First-principles data

compound  symmetry  case  theory  remark  result
ScCu<sub>4</sub>Cd  #216  -1.2% biaxial strain in the (110) plane  PET-MAD-S 1.6 (machine-learned potential)  -  E<sub>strain</sub> 2.827 meV atom⁻¹; mean in-plane stress σ<sub>∥</sub> (positive = tensile) -2.676 GPa
ordered BaTeSe<sub>0.5</sub>S<sub>0.5</sub>  #1  -2.4% biaxial strain in the (001) plane  r2SCAN  doubtful  E<sub>strain</sub> 7.420 meV atom⁻¹
YScInN<sub>3</sub>  #156  -1% biaxial strain in the (0001) plane  PET-OMAD-S (machine-learned potential)  -  E<sub>strain</sub> 3.125 meV atom⁻¹; mean in-plane stress σ<sub>∥</sub> (positive = tensile) -4.030 GPa
B<sub>2</sub>NP  #115  +3% biaxial strain in the (110) plane, other dimensions held  r2SCAN  -  E<sub>strain</sub> 27.26 meV atom⁻¹; mean in-plane stress σ<sub>∥</sub> (positive = tensile) 16.30 GPa
Pb<sub>3</sub>O<sub>4</sub>  #55  +1.5% biaxial strain in the (100) plane  r2SCAN  -  E<sub>strain</sub> 3.534 meV atom⁻¹; mean in-plane stress σ<sub>∥</sub> (positive = tensile) 2.145 GPa
AgTaO<sub>3</sub>  #12  +1.6% biaxial strain in the (010) plane, other dimensions held  PET-OMAD-S (machine-learned potential)  -  E<sub>strain</sub> 4.648 meV atom⁻¹; mean in-plane stress σ<sub>∥</sub> (positive = tensile) 3.185 GPa
Sr<sub>4</sub>Sb<sub>2</sub>O  #107  +1.2% biaxial strain in the (001) plane  r2SCAN  -  E<sub>strain</sub> 2.379 meV atom⁻¹; mean in-plane stress σ<sub>∥</sub> (positive = tensile) 1.051 GPa
ordered Mg<sub>0.25</sub>Hg<sub>0.25</sub>Zn<sub>0.5</sub>S  #160  +2.4% biaxial strain in the (0001) plane, other dimensions held  PBEsol  -  E<sub>strain</sub> 10.95 meV atom⁻¹; mean in-plane stress σ<sub>∥</sub> (positive = tensile) 3.242 GPa
Y<sub>2</sub>CN<sub>2</sub>O<sub>2</sub>  #164  +4.5% shear strain between [11-20] and [1-100]  SevenNet-l3i5 (machine-learned potential)  -  E<sub>strain</sub> 4.051 meV atom⁻¹; shearing stress (τ) 2.012 GPa
cubic BN  -  +0.5% biaxial strain in the (111) plane  PET-OMAD-S (machine-learned potential)  -  E<sub>strain</sub> 0.859 meV atom⁻¹; mean in-plane stress σ<sub>∥</sub> (positive = tensile) 4.719 GPa
γ-GaSe  R3m  -1% uniaxial strain along [1-100]  rVV10  -  E<sub>strain</sub> 0.623 meV atom⁻¹; uniaxial tensile stress (negative in compression) -0.779 GPa
WZ GaAs  -  +6.75% shear strain between [0001] and [11-20]  bond-order (force field)  -  E<sub>strain</sub> 12.07 meV atom⁻¹; shearing stress (τ) 2.510 GPa